DFT results

DFT (LDA) gives Ga₂Cr (space group P6/mmm, hexagonal) (remark: doubtful: it relaxed to a cell whose proportions differ from the given one's by over 8%) a magnetic moment per atom of 0.00 μ_B/atom.